DFT results

## heavily doped β-Ga₂O₃ (C2/m) in which Nb occupies 2.5% of the Ga positions (N_Nb = 9.5×10²⁰ cm⁻³), charge-neutral periodic doping, site bonded to 6 oxygen atoms, cell fixed to the undoped r2SCAN lattice, dopant site symmetry m, no spin-orbit interaction
LAK on r2SCAN geometries results
remark: not checked against measurements; dopant states pin the Fermi level, so the carrier count is an estimate
Fermi level above the conduction band edge: 0.660 eV

## gaseous Rh(CO)(PH3), name: carbonyl(phosphine)rhodium
binary-encounter-Bethe (BEB) theory on Hartree-Fock orbitals with an ωB97M-V threshold results
remark: not checked against measurements; Hartree-Fock's electronic state may differ from DFT's
total electron-impact ionization cross section at 8 eV: 0.0859 Å²
total electron-impact ionization cross section at 10 eV: 0.503 Å²
total electron-impact ionization cross section at 12 eV: 1.25 Å²
total electron-impact ionization cross section at 15 eV: 2.68 Å²
total electron-impact ionization cross section at 20 eV: 5.38 Å²
total electron-impact ionization cross section at 30 eV: 9.29 Å²

## As1 In4 P3 (No. 215), O_P, ordered phase of the alloy
HSE results
remark: a charge may not be stable; this method missed its lab check
transition level above valence band (+1/0): 1.01 eV
transition level below conduction band (+1/0): 0.14 eV
transition level above valence band (0/-1): 1.05 eV
transition level below conduction band (0/-1): 0.09 eV

## boron-doped wurtzite GaN (4.17% of cation sites), (0001) film, equibiaxial strain -2%, one SQS realization (Ga₄₆B₂N₄₈), single polarization domain
LDA results
remark: the same calculation in r2SCAN+rVV10 missed its lab check
piezoelectric constant d33,f of a clamped film (along its normal): 1.21 pm/V

## bimolecular gas-phase abstraction step H + SiH(CH₃)₃ → SiH(CH₂)(CH₃)₂ + H₂
ωB97X-D3(BJ) results
activation entropy at 298 K and 1 bar (from separated reactants, doublet path): -87.6 J/(mol K)
zero-point contribution to the activation enthalpy (from separated reactants, doublet path): -6.0 kJ/mol

## Sn(NMe2)4 adsorbed on bare InP(110), coverage 0.68 per nm², intact
r2SCAN+rVV10 results
remark: partly dissociated, with a bond stretched by over 18%; at best metastable, as a reacted form is lower in r2SCAN+rVV10
deformation energy of the surface: 0.76 eV
deformation energy of the adsorbate: 2.15 eV
interaction energy of the deformed adsorbate and surface: -5.20 eV
nonlocal dispersion term of the adsorption energy: -0.84 eV

## bare cobalt(0001), reaction Ru(tmm)(CO)3 → Ru(tmm)(CO)2* + CO* (Ru(tmm)(CO)3 = tricarbonyl(trimethylenemethane)ruthenium) at a full inhibitor layer of aniline (bound by aniline → C6H6N* + ½ H2; 2.0 per nm²), 1.47 nm² surface unit cell
optB88-vdW//r2SCAN+rVV10 results
remark: not checked against measurements; the inhibitors move aside, over an unknown barrier
reaction energy (from the separated reactants to the adsorbed products): -2.23 eV

## ZnO (P63mc), I2 stacking fault on (0001), under 3% tensile strain along the plane's normal, counting the work against that constant stress, repeated every 48 Å
r²SCAN results
remark: not checked against measurements
calculated band gap narrowing: 0.034 eV
valence band edge relative to the perfect crystal's: 0.018 eV
conduction band edge relative to the perfect crystal's: -0.016 eV

## isolated Ne⁰–Mn⁰ atom pair, ΔE = E_pair − ΣE_atom, lowest electronic state identified
scalar-relativistic r2SCAN results
remark: not checked against measurements
interaction energy (1.5 Å apart): 5.060 eV
interaction energy (1.6 Å apart): 3.317 eV
interaction energy (1.8 Å apart): 1.557 eV
interaction energy (2 Å apart): 0.834 eV
interaction energy (2.2 Å apart): 0.495 eV
interaction energy (2.4 Å apart): 0.309 eV

## Hf1 O2 (No. 29), Oᵢ, charge -1, spin 1/2, about C1 symmetry, nucleus: Hf with 8 O at 2.05 to 2.32 Å, 4.31 Å from the atom with the most spin
HSE results
remark: this charge is never the stable one; the electron may be partly the host's own; the isotropic part lacks core polarization
principal ¹⁷⁷Hf hyperfine value (smallest in size): 5.89 MHz
principal ¹⁷⁷Hf hyperfine value (middle in size): 5.99 MHz
principal ¹⁷⁷Hf hyperfine value (largest in size): 17.8 MHz

## single W adatom on a free monolayer of MoS2, with one top S in 16 missing, unreacted adsorbed state
r2SCAN+rVV10 results
remark: this method missed its lab check
binding energy against the free atom (positive if bound): 4.70 eV

## Mo grown pseudomorphically on V(100)
RPBE results
remark: the same calculation in r2SCAN+rVV10 missed its lab check on wetting; the slab's magnetism may be an artefact
energy per atom to add monolayer 1 from the unstrained bulk metal (negative if it wets): 0.22 eV
energy per atom to add monolayer 2 from the unstrained bulk metal: 0.12 eV
energy per atom to add monolayer 3 from the unstrained bulk metal: 0.20 eV
change in surface energy from the first monolayer, against the bulk metal: 0.39 J/m²
binding energy per atom of the first monolayer against free atoms (positive if bound): 5.43 eV
energy per atom to bury the first monolayer under the substrate's top layer: -0.24 eV